GaInSSe [R3m, No. 160], two-dimensional crystal, 1L nanosheet
functional: PBEsol+D3(BJ)
calculated band gap: 1.31 eV

Li2Si [R-3m], (11-20) surface, 4.3 Å film
functional: PBE+D3(BJ)
calculated band gap: 0.00 eV